First-principles data

Calculations on the (100) facet of LaFe2PN (space group Cmcm) (7.5 Å film) with r²SCAN yield a N(E) within ~0.2 eV of EF of 0.823 states/eV per atom.

Calculations on Ta2VMo3 (space group P4/mmm) with r2SCAN+SOC yield a N(E) within ~0.2 eV of EF of 0.706 states/eV per atom.

Calculations on the (110) surface of RhCo2Ni (space group P4mm) (7.2 Å film) with rMS-RPBEl yield a N(E) within ~0.2 eV of EF of 1.089 states/eV per atom, a spin polarization ratio near the Fermi energy of -65.11 % and a maximum spin magnetic moment on a single atom of 2.076 Bohr magnetons.

Calculations on TaCuZn2 (space group P4mm) with r2SCAN+D3(BJ) yield a N(E) within ~0.2 eV of EF of 0.375 states/eV per atom and a ⟨vF⟩ of 6.876 10⁵ m/s.

With HSE, we obtain for the (010) facet of Hf2S3 (space group C2/m) (10.6 Å film) a N(E) within ~0.2 eV of EF of 0.355 states/eV per atom.

With r²SCAN, we obtain for CoCuAl3 (space group R3m) a N(E) within ~0.2 eV of EF of 0.380 states/eV per atom, a spin polarization ratio near the Fermi energy of -26.82 % and a maximum spin magnetic moment on a single atom of 1.717 Bohr magnetons.

Calculations on the (100) surface of YCo2Si2 (space group I4/mmm) (3.8 Å film) with vdW-DF3-opt2 yield a N(E) within ~0.2 eV of EF of 0.951 states/eV per atom.

With HSE, we obtain for the (100) facet of Sr2CuO2ClI (space group I4mm) (5.9 Å film) a N(E) within ~0.2 eV of EF of 0.160 states/eV per atom.

With HSE, we obtain for the (001) facet of PtPd8 (space group I4/mmm) (5.8 Å film) (remark: doubtful) a N(E) within ~0.2 eV of EF of 1.129 states/eV per atom.

With HSE, we obtain for the (10-10) facet of Ca2RhIn3 (space group P6_3/mmc) (5.1 Å film) a N(E) within ~0.2 eV of EF of 0.766 states/eV per atom.

With r2SCAN+SOC, we obtain for the (100) facet of Pt4Pd4Bi (space group I4/mmm) (4.2 Å film) a N(E) within ~0.2 eV of EF of 1.293 states/eV per atom.

With PBEsol+D3(BJ)+U, we obtain for DyAg2In (space group Fm-3m) (remark: doubtful: the cells may be in different spin or electronic states, so their differences needn't come from the stated change) a N(E) within ~0.2 eV of EF of 2.157 states/eV per atom, a spin polarization ratio near the Fermi energy of -83.16 % and a maximum spin magnetic moment on a single atom of 4.803 Bohr magnetons.

Calculations on the (11-20) facet of NbAu2 (space group P6/mmm) (11.6 Å film) with HSE yield a N(E) within ~0.2 eV of EF of 0.715 states/eV per atom.

With r²SCAN, we obtain for the (010) facet of Sc5ZrRh6 (space group Cmmm) (13.5 Å film) a N(E) within ~0.2 eV of EF of 0.618 states/eV per atom.

Calculations on the (100) facet of FeIr2Pt (space group I-4m2) (7.6 Å film) with BLYP yield a N(E) within ~0.2 eV of EF of 1.125 states/eV per atom, a spin polarization ratio near the Fermi energy of -15.56 % and a maximum spin magnetic moment on a single atom of 3.117 Bohr magnetons.

Calculations on the (311) facet of cubic Pu3Ga (4.0 Å film) with DFT-LDA (remark: not the ground state) yield a N(E) within ~0.2 eV of EF of 4.760 states/eV per atom, a spin polarization ratio near the Fermi energy of 75.38 % and a maximum spin magnetic moment on a single atom of 5.133 Bohr magnetons.